1. SrSn2O3 (space group Pcca, no. 54): r2SCAN+rVV10 formation energy -2.0 eV per atom
2. Sc5Sn4 (space group Pnma, no. 62): r2SCAN meta-GGA formation energy -0.7 eV per atom
3. Ag7CuMg16Ga8Te32(110) surface (space group I-42m, no. 121): r2SCAN meta-GGA surface energy 0.3 J/m²
4. Sc2GeTe4 (space group C2/m): G₀W₀@r2SCAN computed band gap by G0W0 0.87 eV
5. Zr2Cl (space group P-3m1, no. 164): r2SCAN meta-GGA (remark: the magnetic order is undecided) magnetic moment 0.0 μB per atom
6. eta-Mo4Ni2C: r2SCAN meta-GGA formation energy -0.1 eV per atom
7. Lu6WO12 (space group R-3, no. 148): r2SCAN meta-GGA density 9.76 g/cm³, energy above competing phases -10 meV/atom, cohesive energy 7.18 eV/atom
8. IrGa2 (space group Fm-3m, no. 225), neutral Ga-site vacancy (VGa): r2SCAN meta-GGA change of the net moment by a vacancy 0.00 μB
9. Mg3ZrCd4 (space group P4/mmm): r2SCAN+rVV10 magnetic moment 0.0 μB per atom
10. Ba2PdO4 (space group I4/mmm), (001) surface: r2SCAN meta-GGA work function 3.3 eV
11. chalcopyrite-type ZnGeP2: the study of doping limits (r2SCAN, against HSE06's band edges) n-type doping limit below the conduction-band bottom 0.23 eV, p-type doping limit above the valence-band top -0.15 eV, lower doping limit -0.15 eV
12. Nb3Sb5O15 (space group Pnc2), (010) surface, atoms: as cut: r2SCAN+rVV10 semilocal ionisation energy 7.48 eV, semilocal electron affinity 5.48 eV
13. marcasite-type RuAs2 (space group Pnnm, no. 58): r2SCAN meta-GGA energy of the cheapest swap of two unlike atoms 5.71 eV
14. Zn4OS3 (space group P-43m), (221) surface: r2SCAN+rVV10 surface energy 0.9 J/m²
15. Tb2AgSi3(110) surface (space group Fmmm, no. 69): r2SCAN meta-GGA work function 3.8 eV
16. NaNb3O6 (space group Immm): HSE06 hybrid DFT volume 12 Å³ per atom
17. BiCuOSe (space group P4/nmm, no. 129): HSE06 hybrid DFT formation energy -0.7 eV per atom
18. Zr2Ni3Si (space group P63/mmc, no. 194): DFT (PBEsol) shear modulus 90 GPa, Young's modulus 233 GPa
19. Ga5Sb3Te3 (space group Pmm2): r2SCAN+rVV10 shear modulus 24 GPa, Young's modulus 61 GPa
20. Mg16Ag40Sn8F (space group Cm, no. 8), spin-restricted: r2SCAN meta-GGA density 7.88 g/cm³, cohesive energy 2.74 eV/atom, states at Fermi level 0.271 per eV per atom
21. InAl2N3 (space group Cmc21, no. 36): DD-RSH-CAM with spin-orbit coupling computed band gap 4.0 eV
22. ErCuSi (space group P63/mmc, no. 194): r2SCAN meta-GGA bulk modulus 105 GPa
23. Sr24Ge7O36(CO4) (space group I-4m2): r2SCANh computed band gap with spin-orbit coupling 4.53 eV, density 5.20 g/cm³, energy above competing phases 38 meV/atom
24. In2Ti2O7 (space group C2/m, no. 12): the study of doping limits (r2SCAN, against HSE06's band edges) n-type doping limit below the conduction-band bottom 0.30 eV, p-type doping limit above the valence-band top 2.09 eV